Calculations on NiIr₂Ru (P3m1) with DFT (PBE) (remark: doubtful: it includes the strain energy of another functional's geometry) yield a formation energy of 0.08 eV per atom. With r²SCAN+rVV10, we obtain for TiSnPb₂S₆ (Pmm2) (remark: doubtful: it includes the strain energy of another functional's geometry) a formation energy of -0.80 eV per atom.